Simulation summary

Compound & Symmetry & Case & Functional & Remark & Result \\
\hline
double perovskite Ca3O6Te & - & tellurium-on-calcium antisite defect, site 2a at 0 0 0 & r2SCAN with HSE06 band edges & further charges may be stable & (4+/2+) level relative to the valence band maximum 1.74 eV; (4+/2+) level's depth below the conduction band minimum 3.72 eV; (2+/0) level relative to the valence band maximum 3.61 eV; (2+/0) level's depth below the conduction band minimum 1.84 eV; (0/2-) level relative to the valence band maximum 3.83 eV; (0/2-) level's depth below the conduction band minimum 1.62 eV \\
Ag2MgSiTe4 & I-42m, No. 121 & silver vacancy & r2SCAN+rVV10 with HSE06 band edges & - & (0/-) level relative to the valence band maximum 0.07 eV; (0/-) level's depth below the conduction band minimum 1.35 eV \\
wurtz-stannite Cu2MgSe4Si & - & selenium vacancy, site 2a at 0 0.35 0.89 & DD-RSH-CAM & further charges may be stable & (2+/+) level relative to the valence band maximum 0.60 eV; (2+/+) level's depth below the conduction band minimum 2.31 eV; (+/0) level relative to the valence band maximum 0.77 eV; (+/0) level's depth below the conduction band minimum 2.15 eV \\
Mg2P4SiSn & I-4, No. 82 & silicon vacancy & HSE & - & (2+/+) level relative to the valence band maximum 0.55 eV; (2+/+) level's depth below the conduction band minimum 1.79 eV; (+/0) level relative to the valence band maximum 0.68 eV; (+/0) level's depth below the conduction band minimum 1.66 eV; (0/2-) level relative to the valence band maximum 1.95 eV; (0/2-) level's depth below the conduction band minimum 0.39 eV \\
Sc3In3ZrSe8 & R-3m & N on Se's site, site 18h at 0.17 0.83 0.57 & r2SCAN+rVV10 with HSE06 band edges & - & (0/-) level relative to the valence band maximum 0.00 eV; (0/-) level's depth below the conduction band minimum 0.29 eV \\
C32H28F6N8O4Zn & P-1, No. 2 & hydrogen vacancy, site 2i at 0.15 0.69 0.35 & r2SCAN+rVV10 with HSE06 band edges & further charges may be stable & (0/-) level relative to the valence band maximum 3.66 eV; (0/-) level's depth below the conduction band minimum 1.61 eV \\
tetragonal rutile O2Sn & - & hydrogen–vacancy defect pair (H_{i}–V_{O}) & HSE & the atom fills the vacancy & (3+/+) level relative to the valence band maximum 1.84 eV; (3+/+) level's depth below the conduction band minimum 1.00 eV \\
Rb2Pd3Se4 & Fddd & Pd on Rb's site & r2SCAN+rVV10 with HSE06 band edges & further charges may be stable & (0/-) level relative to the valence band maximum 0.71 eV; (0/-) level's depth below the conduction band minimum 0.92 eV \\
Ba2GaInO5 & Imma, No. 74 & tin substituting for indium & DD-RSH-CAM & - & (+/0) level relative to the valence band maximum 4.11 eV; (+/0) level's depth below the conduction band minimum 0.01 eV \\
Mg2HgS3 & Fdd2 & Li on Mg's site, site 16b at 0.0 0.17 0.5 & HSE & - & (+/-) level relative to the valence band maximum 0.70 eV; (+/-) level's depth below the conduction band minimum 2.05 eV \\
O6ScY3 & Cmc2_1, No. 36 & zirconium substituting for yttrium, site 8b at 0.2 0.39 0.05 & r2SCAN with HSE06 band edges & - & (+/0) level relative to the valence band maximum 4.50 eV; (+/0) level's depth below the conduction band minimum 0.89 eV \\
wurtzite OZn & - & sodium–nitrogen defect pair (Na_{Zn}–N_{O}) & r²SCAN & N_O–Na_Zn(+4) may not be converged & (4+/2+) level relative to the valence band maximum -0.42 eV \\